{"compound": "ZnRh₅Mg₄", "space_group": "No. 123", "method": "r2SCAN meta-GGA", "mean atomic volume [Å3/atom]": 14.5}
{"compound": "Cd₆SSe₅", "space_group": "No. 157", "method": "SevenNet-0+D3(BJ) (machine-learned potential)", "mean atomic volume [Å3/atom]": 28.2}
{"compound": "Cr₈BC₃", "space_group": "No. 89", "method": "r2SCAN-L", "mean atomic volume [Å3/atom]": 9.0}
{"compound": "AlRuMg₂", "space_group": "No. 63", "method": "PET-OMat-S (machine-learned potential)", "mean atomic volume [Å3/atom]": 17.8}
{"compound": "Hg₂CdSe₃", "space_group": "No. 9", "method": "SevenNet-l3i5+D3(BJ) (machine-learned potential)", "mean atomic volume [Å3/atom]": 29.4}
{"compound": "Zr3Rh2PdAl3", "space_group": "P-62m", "method": "DFT (PBEsol)", "mean atomic volume [Å3/atom]": 17.0}
{"compound": "CuCsF₃", "space_group": "No. 140", "method": "PET-MAD-S 1.6 (machine-learned potential)", "mean atomic volume [Å3/atom]": 16.3}
{"compound": "Fe6Al2GaB6", "space_group": "C2/m", "method": "DFT (PBEsol)", "mean atomic volume [Å3/atom]": 8.9}
{"compound": "WMoLu₂N₆", "space_group": "No. 146", "method": "TM", "remark": "doubtful: the cell isn't fully relaxed", "mean atomic volume [Å3/atom]": 12.1}
{"compound": "Y6Ag4AlGa", "space_group": "I4/mmm", "method": "r2SCAN meta-GGA", "mean atomic volume [Å3/atom]": 23.6}
{"compound": "IrCoY₇Te₂", "space_group": "No. 8", "method": "DFT (PBEsol)", "mean atomic volume [Å3/atom]": 25.5}
{"compound": "Zr₃HfSiN₂", "space_group": "No. 5", "method": "r2SCAN meta-GGA", "mean atomic volume [Å3/atom]": 16.3}
{"compound": "Y₅LaP₆", "space_group": "No. 12", "method": "DFT (PBEsol)", "mean atomic volume [Å3/atom]": 22.8}
{"compound": "Nb₃TaAg₄O₁₂", "space_group": "No. 229", "method": "DFT (PBEsol)", "mean atomic volume [Å3/atom]": 12.3}
{"compound": "Ti₂Ca₂S₅O", "space_group": "No. 42", "method": "MACE-MPA-0 (machine-learned potential)", "mean atomic volume [Å3/atom]": 18.9}
{"compound": "Ca₁₀N₄Se₃S", "space_group": "No. 1", "method": "vdW-DF3-opt2", "mean atomic volume [Å3/atom]": 21.2}